Q: What does TASK on r2SCAN geometries give for 1.0×10²¹ cm⁻³ Ga-doped SiC (polytype 4H, P63mc, C-site dopant fraction 2.08%) (ordered array of neutral impurities on hexagonal (h) sites, 4 nearest-neighbor Si, pure host's r2SCAN lattice, local symmetry 3m, spin-orbit coupling neglected) (remark: not checked against measurements; another form is close in energy, and other methods may prefer it; the valence band edge is ill-defined)?
A: The calculated mean energy of the lowest minority-spin impurity band in the gap (above the valence band edge) is 0.78 eV, the calculated bottom of the lowest minority-spin impurity band in the gap (above the valence band edge) is 0.76 eV, the calculated top of the lowest minority-spin impurity band in the gap (above the valence band edge) is 0.80 eV, the filling of the lowest minority-spin impurity band in the gap is 100 %, the share on Ga of the lowest minority-spin impurity band in the gap is 30 % and the share on Ga's neighbors of the lowest minority-spin impurity band in the gap is 25 %.

Task: estimate the DFT-r2SCAN result for 4H-SiC (P63mc) with Al on 2.08% of the C sites (1.0×10²¹ cm⁻³) (periodic array of neutral dopants, site beside 4 Si (hexagonal), at the undoped r2SCAN lattice, site symmetry 3m, no spin-orbit coupling) (remark: not checked against measurements; another form is close in energy, and other methods may prefer it; the valence band edge is ill-defined).
Answer: calculated mean energy of the lowest minority-spin impurity band in the gap (above the valence band edge) 0.87 eV, calculated bottom of the lowest minority-spin impurity band in the gap (above the valence band edge) 0.84 eV, calculated top of the lowest minority-spin impurity band in the gap (above the valence band edge) 0.88 eV, filling of the lowest minority-spin impurity band in the gap 100 %, share on Al of the lowest minority-spin impurity band in the gap 20 % and share on Al's neighbors of the lowest minority-spin impurity band in the gap 31 %

Task: estimate the TASK on r2SCAN geometries result for 4H-SiC (P63mc) with N on 2.08% of the Si sites (1.0×10²¹ cm⁻³) (periodic array of neutral dopants, site beside 4 C (hexagonal), at the undoped r2SCAN lattice, site symmetry 3m, no spin-orbit coupling) (remark: not checked against measurements; another form is close in energy, and other methods may prefer it).
Answer: calculated mean energy of the lowest minority-spin impurity band in the gap (above the valence band edge) 0.28 eV, calculated bottom of the lowest minority-spin impurity band in the gap (above the valence band edge) 0.10 eV, calculated top of the lowest minority-spin impurity band in the gap (above the valence band edge) 0.50 eV, filling of the lowest minority-spin impurity band in the gap 100 %, share on N of the lowest minority-spin impurity band in the gap 20 % and share on N's neighbors of the lowest minority-spin impurity band in the gap 27 %

Task: estimate the HSE06 on r2SCAN geometries result for cubic SiC (3C, F-43m) with 3.12% of the carbon atoms replaced by gallium (1.5×10²¹ cm⁻³) (periodic neutral impurities, r2SCAN lattice of the undoped host, spin-orbit coupling neglected) (remark: not checked against measurements; the valence band edge is ill-defined).
Answer: calculated mean energy of the lowest minority-spin impurity band in the gap (above the valence band edge) 0.91 eV, calculated bottom of the lowest minority-spin impurity band in the gap (above the valence band edge) 0.89 eV, calculated top of the lowest minority-spin impurity band in the gap (above the valence band edge) 1.56 eV, filling of the lowest minority-spin impurity band in the gap 100 %, share on Ga of the lowest minority-spin impurity band in the gap 32 % and share on Ga's neighbors of the lowest minority-spin impurity band in the gap 28 %